Calculated properties

We ran PBEsol ΔSCF on r2SCAN+rVV10 geometries on an F atom (bonded to Ti, and to Ti of the surface; one of 4 alike) of intact adsorbed TiF4 on pristine TiN(100) (coverage 0.86 × 10¹⁴ cm⁻²) (remark: its lab check passed, but had no case like this) and found that its core-level F 1s binding energy (from the Fermi level, calibrated to one measured line) is 685.20 eV.
We ran HSE06 ΔSCF on r2SCAN geometries on an In atom (with a share of the trapped electrons; neighbours O at 2.08, 2.15, 2.27 and 2.33 Å; nearest metal In at 2.83 Å; 1.94 Å from the defect) at an O vacancy (charge 0; the missing O was bonded to 2 In and 1 Ga; nearest metals In at 1.7 Å, In at 1.9 Å, Ga at 2.0 Å, In at 3.6 Å and In at 3.8 Å) in indium gallium oxide (amorphous, 2 In per 1 Ga) (remark: not checked against measurements; a learned potential made the glass) and found that its core-level In 3d binding-energy shift (relative to its element's mean in the defect-free film) is -0.56 eV.
We ran DFT (PBEsol) on Cr-substituted GaN in the zinc blende structure, with a Cr cation site fraction of 16.7% (zero external stress, random alloy modelled by one Ga40Cr8N48 SQS) (remark: not checked against measurements; a structure has almost no gap, so the k-mesh may be too coarse) and found that its energy relative to the wurtzite phase is -14.3 meV per formula unit.
When the recoil ejection of Cl from the surface of (100) face of silicon, 2×1 reconstructed and covered with one hydrogen per dimer atom, after gaining 5.1 HCl units per square nanometer (kick along the outward normal to the Cl atom, which has 1 Cl-Si bond to the surface and is outermost, 1.18 nm² cell at 0 K, one trajectory after a recoil of 4.585 eV, the departing fragment being the kicked atoms with any ligands that hung on them, less any that have broken away) is calculated with r2SCAN molecular dynamics, the greatest force pulling the departing fragment back is 2.72 eV/Å and the rise of the departing fragment at the greatest force is 1.91 Å.